trigonal Ag2SnSTe2 (No. 156) by MACE-MPA-0 (machine-learned potential) → ΔEf -0.14 eV per atom
HfFe2Al (Fm-3m), +1% uniaxial strain along [110] by DFT-PBEsol → ρ 9.944 g/cm³, mean nearest-neighbor separation 2.570 angstrom, shortest center-to-vertex distance in the Hf coordination polyhedron 2.573 angstrom, longest center-to-vertex distance in the Hf coordination polyhedron 2.590 angstrom, ⟨ε⊥⟩ -0.258 %
Mn3Pt (P-4m2), +1.6% uniaxial strain along [100] by PBEsol+DMFT → largest long-lived d-shell local moment in the paramagnetic state 3.007 μB, largest instantaneous d-shell moment m_inst 3.320 μB
monoclinic CrNi2Te4 (No. 12) by MACE-MPA-0 (machine-learned potential) (remark: without LO-TO splitting) → ω_max(Γ) 193 cm-1
cubic LiTiPtGa (No. 215) by DFT (r2SCAN) → ΔEf -0.61 eV per atom
trigonal Ir2Cu3Al3 (No. 156), biaxial ε∥ = +1%, (0001) plane by DFT-PBEsol (remark: doubtful) → ⟨σ∥⟩ (tension positive) 3.417 GPa
cubic NiIn4 (No. 229) by PET-OMat-S (machine-learned potential) → K0 55 GPa
orthorhombic FeCoPtNi (No. 47), biaxial ε∥ = -0.5%, (001) plane by DFT-PBEsol → longest center-to-vertex distance in the Fe coordination polyhedron 2.579 angstrom, out-of-plane strain normal to (001) 0.510 %